SrGa2Cl8 in P2/c by r2SCAN+rVV10 → m_dh* 4.8 mₑ, effective valence band density of states (300 K) 2.6e+20 per cm³, energy offset between the first and second valence bands 0.00 eV
monoclinic TiBiO3Cl in C2/m, monoclinic by r2SCAN+rVV10 → m_dh* 6.0 mₑ, effective valence band density of states (300 K) 3.7e+20 per cm³, energy offset between the first and second valence bands 0.02 eV
monoclinic MnGeI4 in C2/m, monoclinic by r2SCAN+U+rVV10 → m_dh* 1.5 mₑ, effective valence band density of states (300 K) 4.5e+19 per cm³, spacing between the uppermost valence band and the next one of like spin 0.24 eV
LaGaI4 in C2/m by r2SCAN+rVV10 → m_dh* 0.74 mₑ, effective valence band density of states (300 K) 1.6e+19 per cm³, energy offset between the first and second valence bands 1.14 eV
CaMgBr4 in C2/m by r2SCAN+rVV10 → m_dh* 1.9 mₑ, effective valence band density of states (300 K) 6.6e+19 per cm³, energy offset between the first and second valence bands 0.16 eV
monoclinic SiSeS in P2_1/c, monoclinic by r2SCAN+rVV10 → m_dh* 8.6 mₑ, effective valence band density of states (300 K) 6.4e+20 per cm³, energy offset between the first and second valence bands 0.00 eV
monoclinic B2S2O9 in C2, monoclinic by r2SCAN+rVV10 → m_dh* 5.5 mₑ, effective valence band density of states (300 K) 3.3e+20 per cm³, energy offset between the first and second valence bands 0.05 eV
monoclinic MnMgI4 in C2/m, monoclinic by r2SCAN+U+rVV10 → m_dh* 2.5 mₑ, effective valence band density of states (300 K) 9.9e+19 per cm³, spacing between the uppermost valence band and the next one of like spin 0.08 eV
InGeS3 in C2/m by r2SCAN+rVV10 → m_dh* 2.5 mₑ, effective valence band density of states (300 K) 1e+20 per cm³, energy offset between the first and second valence bands 0.69 eV
Pb3(XeF2)11(PF6)6 in C2/m by r2SCAN+rVV10 → m_dh* 5.0 mₑ, effective valence band density of states (300 K) 2.8e+20 per cm³, energy offset between the first and second valence bands 0.00 eV
triclinic Ca2Al(OH)6Br·2H2O in P-1, triclinic by r2SCAN+rVV10 → m_dh* 12 mₑ, effective valence band density of states (300 K) 9.9e+20 per cm³, energy offset between the first and second valence bands 0.00 eV
monoclinic H2TeO4 in Pc, monoclinic by r2SCAN+rVV10 → m_dh* 2.6 mₑ, effective valence band density of states (300 K) 1.1e+20 per cm³, energy offset between the first and second valence bands 0.47 eV
monoclinic C4H5N9Zn in P2_1/c, monoclinic by r2SCAN+rVV10 → m_dh* 9.0 mₑ, effective valence band density of states (300 K) 6.8e+20 per cm³, energy offset between the first and second valence bands 0.00 eV
monoclinic In2ScBiS6 in P2_1/m, monoclinic by r2SCAN+rVV10 → m_dh* 2.8 mₑ, effective valence band density of states (300 K) 1.2e+20 per cm³, energy offset between the first and second valence bands 0.05 eV
orthorhombic Pb2As3O6Cl in Pnma, orthorhombic by r2SCAN+rVV10 → m_dh* 3.3 mₑ, effective valence band density of states (300 K) 1.5e+20 per cm³, energy offset between the first and second valence bands 0.00 eV
monoclinic Au2NiF8 in C2, monoclinic by r2SCAN+U+rVV10 → m_dh* 14 mₑ, effective valence band density of states (300 K) 1.3e+21 per cm³, spacing between the uppermost valence band and the next one of like spin 0.00 eV
orthorhombic SnGe3Se4 in Pmn2_1, orthorhombic by r2SCAN+rVV10 → m_dh* 0.96 mₑ, effective valence band density of states (300 K) 2.4e+19 per cm³, energy offset between the first and second valence bands 0.45 eV
IrAt3 in C2/m by r2SCAN+rVV10 → m_dh* 2.0 mₑ, effective valence band density of states (300 K) 7.1e+19 per cm³, energy offset between the first and second valence bands 0.02 eV
orthorhombic Nb2AsS10 in P2_12_12, orthorhombic by r2SCAN+rVV10 → m_dh* 5.9 mₑ, effective valence band density of states (300 K) 3.6e+20 per cm³, energy offset between the first and second valence bands 0.00 eV
monoclinic C4H16I4N2O2Sn in P2_1/c, monoclinic by r2SCAN+rVV10 → m_dh* 0.26 mₑ, effective valence band density of states (300 K) 3.3e+18 per cm³, energy offset between the first and second valence bands 0.91 eV
monoclinic YbGeI4 in C2/m, monoclinic by r2SCAN+rVV10 → m_dh* 24 mₑ, effective valence band density of states (300 K) 3e+21 per cm³, energy offset between the first and second valence bands 0.00 eV
Sb2OSe2 in C2/m by r2SCAN+rVV10 → m_dh* 4.0 mₑ, effective valence band density of states (300 K) 2e+20 per cm³, energy offset between the first and second valence bands 0.06 eV
monoclinic SnNaKS2 in C2/m, monoclinic by r2SCAN+rVV10 → m_dh* 5.0 mₑ, effective valence band density of states (300 K) 2.8e+20 per cm³, energy offset between the first and second valence bands 0.07 eV
orthorhombic Ra(OH)2·H2O in Pmc2_1, orthorhombic by r2SCAN+rVV10 → m_dh* 1.9 mₑ, effective valence band density of states (300 K) 6.8e+19 per cm³, energy offset between the first and second valence bands 0.24 eV